gaseous Te(CF3), name: (trifluoromethyl)tellurium by ωB97X-D3(BJ) => Hirshfeld charge on Te 0.11 e, Hirshfeld partial charge of the trifluoromethyl (CF₃) ligand -0.11 e, net Hirshfeld spin population at the Te site 0.96, Hirshfeld spin density on the CF3 group 0.04
gaseous TeHBr⁻, doublet, anion of: bromohydridotellurium by ωB97X-D3(BJ) => Hirshfeld charge on Te -0.36 e, Hirshfeld charge on H -0.03 e, Hirshfeld charge on Br -0.61 e, net Hirshfeld spin population at the Te site 0.69, net Hirshfeld spin population at the H site 0.01, net Hirshfeld spin population at the Br site 0.30
gaseous TeH⁻, singlet, anion of: tellurium monohydride by ωB97X-D3(BJ) => Hirshfeld charge on Te -0.92 e, Hirshfeld charge on H -0.08 e
gaseous TeCl(OiPr), name: chloro(isopropoxo)tellurium by ωB97X-D3(BJ) => Hirshfeld charge on Te 0.29 e, Hirshfeld charge on Cl -0.17 e, Hirshfeld charge of the isopropoxy group -0.12 e
gaseous TeCl(NEtMe), name: chloro(ethylmethylamido)tellurium by ωB97X-D3(BJ) => Hirshfeld charge on Te 0.24 e, Hirshfeld charge on Cl -0.21 e, sum of Hirshfeld atomic charges over the ethylmethylamido ligand -0.03 e
gaseous TeH(iPr)⁺, doublet, cation of: hydrido(isopropyl)tellurium by ωB97X-D3(BJ) => Hirshfeld charge on Te 0.69 e, q_Hirshfeld(terminal H on central Te) 0.07 e, q_Hirshfeld(iPr) 0.24 e, net Hirshfeld spin population at the Te site 0.92, integrated spin density on the monoatomic H ligand of the central Te (Hirshfeld partitioning) 0.01, Hirshfeld spin population on the isopropyl ligand 0.07
gaseous TeO2(OH)2⁻, doublet, anion of: dihydroxodioxotellurium by ωB97X-D3(BJ) => Hirshfeld charge on Te 0.58 e, net Hirshfeld charge on each monatomic O ligand of the central Te -0.52 e, algebraically smallest sum of Hirshfeld atomic charges over one hydroxo ligand -0.30 e, most positive Hirshfeld (stockholder) charge on a coordinated OH group -0.24 e, net Hirshfeld spin population at the Te site 0.29, lowest Hirshfeld spin population among terminal O ligands on the Te center 0.17
gaseous TeCl(NMe2)⁻, doublet, anion of: chloro(dimethylamido)tellurium by ωB97X-D3(BJ) => Hirshfeld charge on Te -0.07 e, Hirshfeld charge on Cl -0.64 e, Hirshfeld partial charge of the N(CH3)2 ligand -0.29 e, net Hirshfeld spin population at the Te site 0.71, net Hirshfeld spin population at the Cl site 0.06, Hirshfeld spin density on the NMe2 ligand 0.23
gaseous TeO2F, name: fluorodioxotellurium by ωB97X-D3(BJ) => Hirshfeld charge on Te 0.77 e, least positive oxygen partial atomic charge (Hirshfeld) -0.40 e, most positive Hirshfeld charge on a single O atom -0.16 e, Hirshfeld charge on F -0.22 e, net Hirshfeld spin population at the Te site 0.04, minimum stockholder (Hirshfeld) spin population at an individual O atom 0.06
gaseous TeS2, name: tellurium disulfide by ωB97X-D3(BJ) => Hirshfeld charge on Te 0.40 e, Hirshfeld charge q(S) per atom -0.20 e
gaseous TeH(tBu)⁻, doublet, in loosely held pieces, anion of: (tert-butyl)hydridotellurium by ωB97X-D3(BJ) => Hirshfeld charge on Te -0.77 e, net Hirshfeld spin population at the Te site 0.01
gaseous Te(CF3)Cl, name: chloro(trifluoromethyl)tellurium by ωB97X-D3(BJ) => Hirshfeld charge on Te 0.21 e, Hirshfeld partial charge of the trifluoromethyl (CF₃) ligand -0.09 e, Hirshfeld charge on Cl -0.12 e
gaseous Te(NH2)(NEtMe)⁺, doublet, cation of: amido(ethylmethylamido)tellurium by ωB97X-D3(BJ) (remark: the ion is at best metastable) => Hirshfeld charge on Te 0.57 e, net charge on the amido ligand from Hirshfeld population analysis 0.05 e, sum of Hirshfeld atomic charges over the ethylmethylamido ligand 0.37 e, net Hirshfeld spin population at the Te site 0.41, Hirshfeld spin on NH2 0.02, NEtMe spin population (Hirshfeld) 0.57
gaseous TeCl(OMe)⁻, doublet, anion of: chloro(methoxo)tellurium by ωB97X-D3(BJ) => Hirshfeld charge on Te -0.05 e, Hirshfeld charge on Cl -0.57 e, charge on the MeO ligand from Hirshfeld population analysis -0.38 e, net Hirshfeld spin population at the Te site 0.82, net Hirshfeld spin population at the Cl site 0.05, Hirshfeld α − β electron population of the CH3O fragment 0.13
gaseous TeH(SMe)⁻, doublet, anion of: hydrido(methanethiolato)tellurium by ωB97X-D3(BJ) => Hirshfeld charge on Te -0.43 e, q_Hirshfeld(terminal H on central Te) -0.04 e, Hirshfeld charge on the methanethiolato ligand -0.53 e, net Hirshfeld spin population at the Te site 0.54, integrated spin density on the monoatomic H ligand of the central Te (Hirshfeld partitioning) 0.01, Hirshfeld spin population on the methanethiolato ligand 0.45
gaseous TeO2Br2, name: dibromodioxotellurium by ωB97X-D3(BJ) => Hirshfeld charge on Te 0.74 e, Hirshfeld charge q(O) per atom -0.37 e, Hirshfeld charge q(Br) per atom -0.01 e